Q: What does GFN1-xTB (tight binding) give for ordered Ge0.2Si0.8C (P3m1)?
A: The me* is 0.54 m_e.

Q: What does PW91 give for GeSiO4 (I-4)?
A: The me* is 0.58 m_e.

Task: estimate the rev-vdW-DF2 result for WMoSTe3 (Imm2).
Answer: me* 0.59 m_e

Task: estimate the r²SCAN+rVV10 result for InGa3Se4 (P3m1) (+2% biaxial strain in the (0001) plane, other dimensions held).
Answer: me* 0.12 m_e

Q: What does r2SCAN meta-GGA give for Ba3Ti2SnO9 (Cmmm) (-2% (001) biaxial strain) (remark: doubtful)?
A: The me* is 1.70 m_e.

Q: What does DFT (PBEsol) give for CsSrCl3 (Cm)?
A: The me* is 0.41 m_e.

Task: estimate the optB88-vdW result for orthorhombic zinc silicon nitride (uniaxial strain ε = +0.5% along [100]).
Answer: me* 0.33 m_e

Task: estimate the DFT (PBEsol) result for YScGaN3 (P3m1).
Answer: me* 0.35 m_e